GaN with Si3N4 films on its polar faces, N atom (bonded to 4 Ga at 1.92 to 1.97 Å; 3.2 Å from the defect's centre; 6.0 Å into the GaN from the interface at the N face (000-1) of GaN) at an N vacancy (charge +1; 6.0 Å into the GaN from the interface at the N face (000-1) of GaN) in a stack | HSE06 (remark: one small model of the interface) | IAO-derived net atomic charge q(N) in the ground state: -0.85 e